{"formula": "bilayer of α-In2Se3-type Al2Se3 (fourfold side up) on α-In2Se3-type Al2Se3 (fourfold side down) with its upper layer shifted 1/6 of the cell's long diagonal from AbBcA AbCcA stacking", "case": "sites lettered from the bottom, anions in capitals, AbBcA BcAaB is at 1/3", "xc": "r2SCAN+rVV10", "remark": "not checked against measurements", "relative energy with respect to AbBcA BcAaB stacking [meV per unit cell]": 42.78, "d_int (distance between the layers' facing atomic planes) [Å]": 3.625}